## Zr2Ti3Ge4 in P21/c
r2SCAN results
heat of formation: -0.89 eV atom⁻¹

## rhombohedral mercury protactinium chloride HgPaCl<sub>2</sub> in R-3m
r²SCAN+rVV10 results
heat of formation: -1.36 eV atom⁻¹

## MnCr2SnO6 in R3
r²SCAN+U results
heat of formation: -2.15 eV atom⁻¹

## Zr3Fe2Ga4 in C2/m
r2SCAN results
heat of formation: -0.46 eV atom⁻¹

## monoclinic lithium protactinium sulfide Li<sub>5</sub>PaS<sub>5</sub> in C2/m
r2SCAN results
heat of formation: -1.61 eV atom⁻¹

## tetragonal potassium hafnium telluride K<sub>4</sub>HfTe<sub>4</sub> in P4<sub>2</sub>/nmc
r²SCAN+rVV10 results
heat of formation: -1.20 eV atom⁻¹

## orthorhombic praseodymium bismuth oxide Pr<sub>3</sub>BiO<sub>7</sub> in Cmcm
r2SCAN results
heat of formation: -2.83 eV atom⁻¹

## BiIn2CrO6 in R3
r²SCAN+U results
heat of formation: -1.81 eV atom⁻¹